Calculated properties

Q: What does TASK give for the (11-20) surface of Mg2Pb3S3Se2 (R3m) (8.1 Å film) (remark: doubtful: the cells may differ in a second way, such as a distortion that only some of them made, so their differences needn't come from the stated change)?
A: The electron affinity is 2.22 eV.

Q: What does sX-LDA give for a two-dimensional structure of CaBi2O4 (R-3m) (1L)?
A: The electron affinity is 1.57 eV.

Q: What does HSE06+D3 give for a two-dimensional structure of HBiSe2O6 (Cc) (number of layers: 2) (remark: doubtful)?
A: The electron affinity is 1.89 eV.

Task: estimate the TASK result for a (0001) slab of cadmium oxide (CdO) (P63/mmc) (4.7 Å thick).
Answer: electron affinity 3.25 eV

Task: estimate the HISS result for HfTi2SiC4(11-20) surface (P3m1) (5.0 Å thick).
Answer: electron affinity 2.90 eV

Q: What does DFT-r2SCAN give for TlCdSbCl6(11-20) surface (P312) (3.4 Å thick)?
A: The electron affinity is 4.25 eV.

Task: estimate the PBEsol+D3 result for the (010) surface of Cs2SrSn2Se4 (C2/m) (6.3 Å film) (remark: doubtful: the cells may differ in a second way, such as a distortion that only some of them made, so their differences needn't come from the stated change).
Answer: electron affinity 2.71 eV

Task: estimate the r2SCAN+D3(BJ) result for a sheet of Mg2Al2Se5 (P-3m1) (1 layer).
Answer: electron affinity 3.11 eV

Task: estimate the DFT-HSE06 result for MgCdZnSe3(11-20) surface (P3m1) (6.2 Å thick).
Answer: electron affinity 3.45 eV

Q: What does HSEsol give for a two-dimensional structure of ReSeTe (P-1) (1L)?
A: The electron affinity is 3.68 eV.

Q: What does DFT-PBEsol give for the (11-20) surface of YScCSe (R3m) (7.1 Å film)?
A: The electron affinity is 2.82 eV.

Task: estimate the DFT-r2SCAN result for a two-dimensional structure of Bi5SbS4Te5 (Cm) (1L).
Answer: electron affinity 4.59 eV

Task: estimate the DFT (LDA) result for a two-dimensional structure of hafnium disulfide (HfS2) (R-3m) (number of layers: 2).
Answer: electron affinity 5.47 eV

Q: What does mTASK give for Al5P3AsSb(11-20) surface (R3m) (6.0 Å thick)?
A: The electron affinity is 4.57 eV.

Task: estimate the PBEsol+D3(BJ) result for Ga2AlP2Sb(010) surface (Cm) (6.0 Å thick).
Answer: electron affinity 4.99 eV

Task: estimate the DFT-r2SCAN result for Na2SrCoO4(100) surface (I-4) (5.7 Å thick).
Answer: electron affinity 3.76 eV

Task: estimate the r2SCAN+rVV10 result for KInS(001) surface (Cmcm) (12.0 Å thick).
Answer: electron affinity 2.79 eV

Q: What does DFT (LDA) give for a two-dimensional structure of thallium(I) oxide (Tl2O) (R-3m) (1L)?
A: The electron affinity is 4.30 eV.

Task: estimate the DFT-r2SCAN result for MgSnFeF6(100) surface (C2) (10.5 Å thick).
Answer: electron affinity 2.72 eV

Q: What does r2SCAN+rVV10 give for thortveitite-type manganese pyroarsenate(110) surface (10.4 Å thick) (remark: not the ground state)?
A: The electron affinity is 4.19 eV.

Task: estimate the DFT-PBEsol result for a (0001) slab of bismuth selenide (Bi2Se3) (R-3c) (6.5 Å thick).
Answer: electron affinity 3.92 eV

Q: What does WC give for the (11-20) surface of Ga5PAs3Sb (R3m) (4.0 Å film)?
A: The electron affinity is 3.57 eV.

Task: estimate the DFT-r2SCAN result for RaAgPoF(100) surface (P4/nmm) (4.7 Å thick).
Answer: electron affinity 2.76 eV

Task: estimate the r2SCAN-L result for a substitutional S impurity at the Se site (6-fold site) in a sheet of Bi2Se2Te (on 1 of 14 sublattice sites) (remark: doubtful).
Answer: electron affinity 4.46 eV

Task: estimate the DFT-HSE06 result for a film with its surfaces parallel to the (001) planes of BaMgS2 (thickness: approx. 9 Å, indexing: ordered cell, substitution: Sr for outermost Ba).
Answer: electron affinity 1.82 eV

Q: What does DFT-HSE06 give for a film with its surfaces parallel to the (010) planes of HgGa2Se2 (film thickness ca. 9 Å, Miller–Bravais indices {11-20} in the hexagonal parent, Te substitution at the outermost Se positions)?
A: The electron affinity is 3.84 eV.

Q: What does rVV10 give for a sheet of Bi4Sb2S2Te7 (P1) (2 layers) (remark: doubtful)?
A: The electron affinity is 5.02 eV.

Task: estimate the DFT-PBEsol result for CdSn4Te5(100) surface (I4/mmm) (8.8 Å thick).
Answer: electron affinity 4.06 eV

Task: estimate the DFT-r2SCAN result for Cs2MgSnTe4(100) surface (I-42m) (9.0 Å thick).
Answer: electron affinity 3.69 eV

Task: estimate the PBEsol+D3 result for BaMgSi(010) surface (Pnma) (9.5 Å thick).
Answer: electron affinity 2.22 eV

Task: estimate the DFT-HSE06 result for Sc2InN3(100) surface (P4/nmm) (8.0 Å thick).
Answer: electron affinity 3.42 eV

Q: What does DFT-HSE06 give for InAl2NAs2(11-20) surface (P3m1) (7.7 Å thick)?
A: The electron affinity is 4.11 eV.